DFT results

formula	space group	theory	result
C36 NbZn2	P6_3/mmc	rev-vdW-DF2	shortest Nb-Nb interatomic distance 2.944 Å; nearest Nb–Zn separation 2.916 Å; shortest Zn-Zn interatomic distance 2.423 Å
Nb7P4	C2/m	rev-vdW-DF2	shortest Nb-Nb interatomic distance 2.855 Å; nearest Nb–P separation 2.453 Å
the Σ17 (530)[001] symmetric tilt grain boundary in bcc Nb	-	r2SCAN	nearest-neighbour Nb–Nb spacing (minimum) 2.57 Å
Ti3P-type Nb3Si	-	rev-vdW-DF2	shortest Nb-Nb interatomic distance 2.618 Å; nearest Nb–Si separation 2.579 Å